Calculations on the reaction Mo(CH2CHCH2)Cp(CO)2* → MoCp(CO)2* + CH2CHCH2* on Mo(321) with rev-vdW-DF2 (remark: this method missed its lab check; DFT didn't follow the whole path) yield an apparent activation energy relative to the gas-phase reactant of -5.05 eV.
Calculations on the reaction CH3CH2OH* → CH2CH2OH* + H* on Ru(0001) precovered with 1.9 (Cp) per nm² (1.59 nm² cell) with rev-vdW-DF2 (remark: this method missed its lab check on clean surfaces' barriers; any barrier to entering the layer is left out) yield an apparent activation energy relative to the gas-phase reactant of 0.05 eV.
With rev-vdW-DF2, we obtain for the reaction Rh(cod)(Cp)* → Rh(cyclo[CH2CH2CHCHCH2CHCHCH])(Cp)* + H* on Rh(211) precovered with 7.9 NH per nm² (1.78 nm² cell, cod: 1,5-cyclooctadiene) (remark: this method missed its lab check on clean surfaces' barriers; any barrier to entering the layer is left out) an apparent activation energy relative to the gas-phase reactant of 0.23 eV.
Calculations on the reaction Ir(C2H4)2(acac)* → Ir(C2H4)2* + acac* on Ir(111) precovered with 2.5 acac per nm² (1.61 nm² cell, acac: acetylacetonate) with RPBE//rev-vdW-DF2 (remark: the barrier may be far too high, as the path may not begin at the reactant's lowest pose) yield an apparent activation energy relative to the gas-phase reactant of 4.70 eV.
With RPBE//rev-vdW-DF2, we obtain for the reaction Co(acac)2* → Co(acac)* + acac* on Si-terminated CoSi2(111) precovered with 16.1 Si per nm² (1.49 nm² cell, acac: acetylacetonate) (remark: the barrier may be too high, as the path starts above the reactants' lowest state; the program warned about an electronic state) an apparent activation energy relative to the gas-phase reactant of 1.02 eV and a TS energy shift, covered minus clean surface, gas-referenced of -0.01 eV.